When Mg on Ga's site with added H near the interface of amorphous Al2O3 on β-Ga2O3(-201) (2.2 Å into the β-Ga2O3 from interface 1) is calculated with DFT (r2SCAN) (remark: one site in one model; shallow levels aren't counted; its depth differs with its charge), the stable charge across the gap of β-Ga2O3 is 0.00 e.